At the r²SCAN level, Sc<sub>4</sub>NiRh<sub>3</sub> (space group P4/mmm) shows an Im ε<sub>inter</sub> at ħω = 3 eV of 7.6 and an Im ε<sub>inter</sub> at ħω = 5 eV of 13.
At the r²SCAN level, Y<sub>4</sub>RhAl (space group F-43m) shows an Im ε<sub>inter</sub> at ħω = 3 eV of 12 and an Im ε<sub>inter</sub> at ħω = 5 eV of 7.2.
At the r²SCAN level, Ba<sub>4</sub>RhAg<sub>2</sub> (space group C2/m) shows an Im ε<sub>inter</sub> at ħω = 0.5 eV of 36, an Im ε<sub>inter</sub> at ħω = 0.75 eV of 23, an Im ε<sub>inter</sub> at ħω = 1 eV of 21, an Im ε<sub>inter</sub> at ħω = 1.25 eV of 20, an Im ε<sub>inter</sub> at ħω = 1.5 eV of 18 and an Im ε<sub>inter</sub> at ħω = 2 eV of 13.
At the r²SCAN level, Cu<sub>2</sub>Au<sub>2</sub>In (space group C2/m) shows an Im ε<sub>inter</sub> at ħω = 0.5 eV of 68, an Im ε<sub>inter</sub> at ħω = 0.75 eV of 25, an Im ε<sub>inter</sub> at ħω = 1 eV of 20, an Im ε<sub>inter</sub> at ħω = 1.25 eV of 9.1, an Im ε<sub>inter</sub> at ħω = 1.5 eV of 5.2 and an Im ε<sub>inter</sub> at ħω = 2 eV of 8.2.